Simulation summary

Crystal; Space group; System; Method; Result; experiment
Cs3Sr2Br7; I4/mmm, #139; -; r2SCAN; net moment 0.00 μB per atom; -
HfTiAs; Pnma, #62; -; r2SCAN; volume 17.3 Å³ per atom; -
spinel cadmium gallate; -; -; r2SCAN; energy of formation -1.86 eV per atom; formation enthalpy -1355 kJ/mol, or -2.0064 eV/atom (298 K)
HfNiBi; F-43m; (110) surface, no spin; r²SCAN+rVV10; surface energy 1.06 J/m²; -
Ti3CSb (010) surface; Cmcm, #63; -; r2SCAN; adsorption energy of whole H2 in r2SCAN -0.33 eV; -
La2Rh2In; C2/c; -; r2SCAN; "density 8.42 g/cm³; energy above competing phases 26 meV/atom; cohesive energy 5.02 eV/atom; states at Fermi level 0.63 per eV per atom"; -
GeO (germanium monoxide); P2_12_12_1, #19; (110)-oriented surface; r2SCAN; surface energy 0.30 J/m²; -
Ag3BiTe4 (001) surface; P2/m, #10; -; r²SCAN+rVV10; work function 5.39 eV; -
Sr3PbI8; P-1, #2; -; r2SCAN; volume 42.3 Å³ per atom; -
Er2Co3Si5; C2/c, #15; -; r2SCAN; volume 14.3 Å³ per atom; -
Y3Sc2Ge3; P63/mcm; -; r2SCAN; "shear modulus 61 GPa; Young's modulus 146 GPa"; -
Sb2F7; P21/m; -; r2SCAN; volume 15.5 Å³ per atom; -
Sr2Sb2O7 (strontium pyroantimonate); P-1, #2; -; r2SCAN; energy of formation -2.13 eV per atom; -
Gd3AlO; Pm-3m, #221; -; r2SCAN; bulk modulus 85 GPa; -
TiNiCu; I4mm; -; r2SCAN; "density 7.46 g/cm³; energy above competing phases -23 meV/atom; cohesive energy 4.72 eV/atom; states at Fermi level 0.43 per eV per atom"; -
Sc10In3Te3; P-62m, #189; -; r2SCAN; "largest atomic moment 0.24 μB; magnetisation 0.00 T; size of the spin polarisation at Fermi level 0.00 %; lead of parallel spins over the best other order -5 meV per magnetic atom"; -
SrPd2Sb2; P4/nmm; -; r2SCAN; net moment 0.00 μB per atom; -
MnFeGa2; P4/mmm, #123; double counting: fixed, kelvin: 600; r²SCAN+DMFT at 600 K with a fixed double counting; magnetic ions' share of the states at the poorer edge of the gap by DMFT, taken as 0 if there is no gap or a wide band sets it 0.00 %; -
BiSc3Te2; Immm, #71; -; r²SCAN, at 300 K with vibrations; volume at 300 K with vibrations by r2SCAN 26.40 Å³ per atom; -
Bi8ScIn7O24; P1, #1; -; r²SCANh; volume 14.0 Å³ per atom; -
LiAg5Cd4; P-1, #2; -; r2SCAN; energy of formation -0.11 eV per atom; -
Sb16Se21S3; P-1, #2; -; r²SCAN+rVV10; net moment 0.00 μB per atom; -
BaCu4Ge2; R-3m, #166; -; r2SCAN; "shear modulus 31 GPa; Young's modulus 83 GPa"; -
Ga4Sb3As (102) surface; I-42m, #121; -; r²SCAN+rVV10; ionization potential 4.81 eV; -
LiUNbO6; P2_1/c, #14; -; r2SCAN; "Fröhlich coupling α of the electrons 3.32; binding of the electrons' large polaron 258.2 meV; Fröhlich coupling α of the holes 5.67; electronic permittivity behind the polarons 4.43; static permittivity behind the polarons 20.5; mean energy of the longitudinal polar phonons 75 meV"; -
hexagonal Na3P; P63/mmc; -; HSE06; computed least direct gap 1.15 eV; -
Bi2GeO5; Cmc2_1, #36; -; HSE06; computed least direct gap 3.89 eV; Bi2GeO5 (orthorhombic, Cmc21): optical gap 3.35 eV (powder, nanostructure, from absorption edge near 370 nm, nanosheet microflowers, UV-vis diffuse reflectance)
Y5NiS4; C2/m, #12; -; r²SCAN+rVV10; net moment 0.00 μB per atom; -
LaAlGe (lanthanum aluminum germanide); I4_1md, #109; -; r2SCAN; net moment 0.00 μB per atom; -
LiZn3Ga; Cmcm; -; r2SCAN; energy of formation -0.12 eV per atom; -
calcite lutetium borate; R-3c, #167; -; HSE06; "complexity factor of the electrons in HSE06 1; electron mass in HSE06, in the lightest direction 0.46 mₑ; electron mass in HSE06, in the heaviest direction 0.50 mₑ; least vertical distance from the electrons' band to the next, near its edge, in HSE06 1.32 eV; assured complexity factor of the electrons in HSE06 1; assured density-of-states mass of the electrons in HSE06 0.48 mₑ"; -
CaMnB2O5; P2_1/c, #14; -; r²SCAN+U; energy of formation -2.79 eV per atom; -